Calculations on Ca4H5F3 (P-43m) with PBEsol yield a bulk modulus B0 of 60 GPa. Calculations on Ga2AlPAs2 (P3m1) with GFN1-xTB (tight binding) yield a bulk modulus B0 of 59 GPa.